First-principles data

monoclinic ZrO2, Y replacing Zr next to La replacing Zr, charge -1, spin 1/2, about C1 symmetry, nucleus: Zr with 7 O at 2.04 to 2.34 Å, 4.02 Å from the atom with the most spin by r²SCAN on HSE06 geometries (remark: this charge is never the stable one) => quadrupole coupling eQVzz/h of ⁹¹Zr 29.4 MHz, net spin on the atom (in its Voronoi cell) 0.006 electrons